Calculated properties

Crystal & Symmetry & Case & Functional & Lattice constant a [Å] & Lattice constant b [Å] & Lattice constant c [Å] & Density [g/cm³] & Mean distance to the nearest neighbour [Å] & Shortest distance from C to its first shell of neighbours [Å] \\
\hline
LaCrC2 & Amm2 & at 2 GPa & DFT-PBEsol & 4.053 & 4.634 & 5.935 & 6.403 & 1.870 & 1.440 \\